Simulation summary

At the a learned potential, which relaxed it where DFT didn't level, CrAsO5 (P4/n) shows a volume, as a learned potential alone relaxes it of 12.00 Å³ per atom, a formation energy, as a learned potential alone relaxes it of -1.526 eV per atom and an energy above rivals, as a learned potential alone relaxes it of 49 meV per atom. At the a learned potential, which relaxed it where DFT didn't level, RhMn2Ge2 (P-6m2) shows a volume, as a learned potential alone relaxes it of 16.04 Å³ per atom, a formation energy, as a learned potential alone relaxes it of -0.239 eV per atom and an energy above rivals, as a learned potential alone relaxes it of 114 meV per atom. According to a learned potential, which relaxed it where DFT didn't, SnAgRb3O5 (P-1) has a volume, as a learned potential alone relaxes it of 19.87 Å³ per atom, a formation energy, as a learned potential alone relaxes it of -1.355 eV per atom and an energy above rivals, as a learned potential alone relaxes it of 43 meV per atom. At the the learned potential PET-MAD, at its own relaxed structure and not DFT's level, HgW6Ta2Sb (P4/nmm) shows a volume, as a learned potential alone relaxes it of 18.55 Å³ per atom, a formation energy, as a learned potential alone relaxes it of -0.004 eV per atom and an energy above rivals, as a learned potential alone relaxes it of 64 meV per atom. According to a learned potential, which relaxed it where DFT didn't, Pd2CuNa6O6 (Cmmm) has a volume, as a learned potential alone relaxes it of 13.00 Å³ per atom, a formation energy, as a learned potential alone relaxes it of -1.222 eV per atom and an energy above rivals, as a learned potential alone relaxes it of 37 meV per atom. At the a learned potential, which relaxed it where DFT didn't level, Mn2Na3O5 (P-1) shows a volume, as a learned potential alone relaxes it of 10.34 Å³ per atom, a formation energy, as a learned potential alone relaxes it of -1.939 eV per atom and an energy above rivals, as a learned potential alone relaxes it of 47 meV per atom. At the the learned potential PET-MAD, at its own relaxed structure and not DFT's level, CaB2O4 (C222) shows a volume, as a learned potential alone relaxes it of 8.79 Å³ per atom, a formation energy, as a learned potential alone relaxes it of -2.735 eV per atom and an energy above rivals, as a learned potential alone relaxes it of 206 meV per atom. According to a learned potential, which relaxed it where DFT didn't, SnCl2 (Cm) has a volume, as a learned potential alone relaxes it of 25.77 Å³ per atom, a formation energy, as a learned potential alone relaxes it of -1.150 eV per atom and an energy above rivals, as a learned potential alone relaxes it of 16 meV per atom. According to a learned potential, which relaxed it where DFT didn't, BiMg2AlO6 (R3) has a volume, as a learned potential alone relaxes it of 10.52 Å³ per atom, a formation energy, as a learned potential alone relaxes it of -2.420 eV per atom and an energy above rivals, as a learned potential alone relaxes it of 27 meV per atom. At the the learned potential PET-MAD, at its own relaxed structure and not DFT's level, WCS (Pmmn) shows a volume, as a learned potential alone relaxes it of 16.82 Å³ per atom, a formation energy, as a learned potential alone relaxes it of 0.208 eV per atom and an energy above rivals, as a learned potential alone relaxes it of 719 meV per atom. According to a learned potential, which relaxed it where DFT didn't, RuSc2H6 (Fm-3m) has a volume, as a learned potential alone relaxes it of 8.22 Å³ per atom, a formation energy, as a learned potential alone relaxes it of -0.449 eV per atom and an energy above rivals, as a learned potential alone relaxes it of 59 meV per atom. At the a learned potential, which relaxed it where DFT didn't level, Sr2CoO4 (Ama2) shows a volume, as a learned potential alone relaxes it of 15.37 Å³ per atom, a formation energy, as a learned potential alone relaxes it of -2.265 eV per atom and an energy above rivals, as a learned potential alone relaxes it of 79 meV per atom.